Calculations on barium iron tantalate (Ba2FeTaO6) (space group P4/mmm, tetragonal) with PBEsol (remark: not the ground state) yield an energy of formation of -2.69 eV/atom.
With PBEsol, we obtain for In2AlSb3 (space group Cmmm) an energy of formation of 0.03 eV/atom.
Calculations on bismuth diselenide (BiSe2) (space group R-3m, rhombohedral) with r²SCAN+D3(BJ) yield an energy of formation of -0.16 eV/atom.
Calculations on Co1 Ni2 Si3 Ta3 (space group P3m1, trigonal) with PBEsol yield an energy of formation of -0.17 eV/atom.
With PBEsol, we obtain for Ni7 Ta1 (space group Fm-3m, cubic) an energy of formation of -0.13 eV/atom.
Calculations on P5 Sc1 Y4 (space group I4/m, tetragonal) with HSE06 (remark: doubtful: it includes the strain energy of another functional's geometry) yield an energy of formation of -1.80 eV/atom.
With LDA, we obtain for Co2PtCu (space group Pmmm) an energy of formation of 0.06 eV/atom.
With LDA, we obtain for HfZr2Ni4Ge4 (space group Immm) (remark: doubtful: it includes the strain energy of another functional's geometry) an energy of formation of -0.78 eV/atom.